{"compound": "non-crystalline Si3N4 with 4.3 surface NH2 and 4.3 surface NH per square nanometer", "system": "methoxytrimethylsilane adsorbed, 1.16 nm² of surface per supercell", "method": "optB88-vdW//r2SCAN+rVV10", "remark": "not checked against measurements; one patch of a glass that a learned potential made; the slab has a lower form", "molecular ΔE_ads (negative for binding) [eV]": -0.84}
{"compound": "SiI2CH3 adsorbed on the Si-terminated (112) surface of tetragonal WSi2", "method": "r2SCAN+rVV10//rev-vdW-DF2", "remark": "the same calculation in rev-vdW-DF2 missed its lab check", "formation energy relative to CH4(g), SiH4(g), HI(g) and H2(g) [eV]": -2.79}
{"compound": "Cu(111) (clean surface)", "system": "reaction [C8H17S]* + HfCp(NMe2)3 → NMe2* + [C8H17S]Hf(C5H5)(NMe2)2 (HfCp(NMe2)3 = (cyclopentadienyl)tris(dimethylamido)hafnium) at a full inhibitor layer of 1-octanethiol (bound by OctSH → C8H17S* + ½ H2; 6.1 per nm²), 1.48 nm² surface unit cell, gas-phase pressure of 10 Pa", "method": "transition-state theory on rev-vdW-DF2//r2SCAN+rVV10", "remark": "not checked against measurements; a surface atom is drawn up, over an unknown barrier; an inhibitor lifts off the surface, over an unknown barrier; from a constrained structure, not a true saddle; the final products' energy is unknown; with estimated vibrations", "log10 of the net rate per site in s⁻¹ at 150 °C, ignoring competing reactions": -51.8, "log10 of the net rate per site in s⁻¹ at 250 °C, ignoring competing reactions": -42.4, "log10 of the net rate per site in s⁻¹ at 350 °C, ignoring competing reactions": -36.0}
{"compound": "Si(100)-(2×1), with one Cl on each dimer atom", "method": "HSE06//r2SCAN+rVV10", "remark": "a thin slab's edges, which may be those of its other face", "absolute VBM position (vacuum level = 0) [eV]": -6.48, "E_CBM (vs. vacuum) [eV]": -4.80}